Computed values

According to DFT-r2SCAN, selenium on the nitrogen sublattice at a threading mixed dislocation with b = 1/3⟨11-23⟩ in aluminium nitride (AlN) (P6<sub>3</sub>mc) (slip vector 1/3⟨11-23⟩, slip plane (1-100), line sense [0001], minimum-energy core found, single defect in a cell 10.0 Å long along the line) (remark: this method missed its lab check in Si; the core shifts or is rebuilt, so it depends on the defects' spacing; may not be converged with the cell's size) has a binding energy to the dislocation (positive = attractive) at a Fermi level 0.9 eV above the VBM of 3.16 eV and a binding energy to the dislocation (positive = attractive) at a Fermi level 3.58 eV above the VBM of 5.55 eV.